Task: estimate the r²SCAN result for Si on Ga's site at the Ga core of the 90° Shockley partial in GaAs [F4̄3m] (Burgers vector 1/6⟨112⟩, line along ⟨110⟩, glide plane (111), core structure: glide set, with the double-period reconstruction, one defect per 16.0 Å of line).
Answer: nearest-neighbor distance of Si in bulk, q = +1 2.4 Å and Löwdin charge of Si in the bulk, charge state +1 0.38 e